Calculated properties

amorphous SiO2 surface with 1.4 free OH/nm², etch step (*O)SiF3 + H2O(g) → *OH + SiF3(OH)(g) (H2O breaking the last Si-O back bond; once the site has reacted with 2 HF), at the Si that starts bonded to F at 1.56, F at 1.57, F at 1.58 and O at 1.59 Å, whose 1.59 Å bond breaks, 1.45 nm² cell
functional: r2SCAN+rVV10
remark: one patch of a glass that a learned potential made; one site of one small amorphous model; the surface is metastable, as it has a lower form
length of the newly formed O–H bond in the product: 0.96 angstrom